[PBE] Ge1 Li1 Nb1 O5 in No. 62, -1% uniaxial strain parallel to [100]: longest center-to-vertex distance in the O coordination polyhedron = 1.905 angstrom, average Poisson strain = 0.260 %
[PBEsol] Ge1 O8 Si2 Sn1 in No. 6, biaxially strained by +1% in the (001) plane: longest center-to-vertex distance in the O coordination polyhedron = 2.089 angstrom, strain perpendicular to the (001) plane = -1.058 %
[PBEsol] Mo1 O9 W2 in No. 65, -1% uniaxial strain parallel to [010]: longest center-to-vertex distance in the O coordination polyhedron = 1.911 angstrom, average Poisson strain = 0.139 %
[PBEsol] ordered Sn0.5Ge0.5O2 in No. 65: longest center-to-vertex distance in the O coordination polyhedron = 2.079 angstrom